Computed values

LaYO3 (P-6m2, hexagonal) by vdW-DF3-opt2 -> volume 20.5 Å³/atom
Ag3Al5 (P-6m2) by PET-OMat-S (machine-learned potential) -> lowest optical phonon at the zone centre (negative if imaginary) 27.68 cm⁻¹
CdZn4Se4Te (R3m), at 0.5 GPa by DFT (LDA) -> volume 23.7 Å³/atom
Ge2O (P-3m1) by HISS -> volume 14.5 Å³/atom
Zr2CSb (P6_3/mmc, hexagonal) by MACE-MPA-0 (machine-learned potential) -> lowest optical phonon at the zone centre (negative if imaginary) 73.58 cm⁻¹
ZrAu4Zn3 (P4/mmm) by PET-OMAD-S (machine-learned potential) -> formation energy -0.32 eV/atom
Sr3BSbO3 (P6_3/mmc, hexagonal) by PET-OMat-S (machine-learned potential) -> shear modulus (Hill average) 32.92 GPa, Young's modulus (Hill average) 81.64 GPa, elastic constant C11 114.3 GPa, elastic constant C12 36.93 GPa, elastic constant C13 26.01 GPa, elastic constant C33 76.26 GPa
BeZn3S2Se2 (Cmm2, orthorhombic), +1% equibiaxial strain in (001), other strain components zero by DFT-r2SCAN (remark: without LO-TO splitting) -> highest zone-center phonon 454 cm-1
PbSb2SnO6 (R3, rhombohedral) by DFT-r2SCAN -> bulk modulus 54 GPa
Pt3Pd2Cu (P-3m1) by r²SCAN+SOC -> formation energy -0.08 eV/atom
Ga5N3As2 (R3m), -2% biaxial strain in the (10-10) plane by CHGNet 0.3.0 (machine-learned potential) -> lowest optical phonon at the zone centre (negative if imaginary) 27.75 cm⁻¹
ordered LiTa0.5Nb0.5O3 (Amm2, orthorhombic), -0.5% (001) biaxial strain by revTPSS -> calculated smallest direct gap 3.296 eV
ordered Cs1.5Na1.5H2F (Amm2, orthorhombic) by r²SCAN+D3(BJ)-ATM -> hole mass (harmonic mean over directions) 1.327 m_e, highest zone-centre vibration of the computed cell 838.9 cm⁻¹
Mg2YZn4 (I4/mmm) by PET-OMAD-S (machine-learned potential) -> lowest optical phonon at the zone centre (negative if imaginary) 64.34 cm⁻¹
LaFeMnSi2 (I-4m2, tetragonal) by DFT-HSE06 (remark: doubtful) -> formation energy -0.54 eV/atom
AcCuOTe (P4/nmm) by DFT-HSE06 -> calculated smallest direct gap 2.196 eV
ZnHfF6 (R-3) by DFT-r2SCAN (remark: without LO-TO splitting) -> highest zone-center phonon 651 cm-1
ordered Hf0.5Ti0.5Si (Pmn2_1, orthorhombic) by DFT-HSE06 -> calculated band gap 0.00 eV
AgAsSe (Pnma, orthorhombic) by SOGGA -> volume 24.5 Å³/atom
ScV3B8 (P6/mmm, hexagonal) by DFT-r2SCAN -> density of states within about 0.4 eV of the Fermi level 0.293 states/eV per atom
TaNb3AsBi3 (Pmm2, orthorhombic) by PET-OMat-S (machine-learned potential) (remark: without LO-TO splitting) -> highest zone-center phonon 233 cm-1
CuMg3Zn2 (Amm2) by DFT-HSE06 -> lowest optical phonon at the zone centre (negative if imaginary) 73.74 cm⁻¹
Y3TiN4 (Cmmm, orthorhombic) by rev-vdW-DF2 -> calculated band gap 0.00 eV
AcInTe2 (P2_1/m, monoclinic) by MN15-L -> calculated smallest direct gap 1.640 eV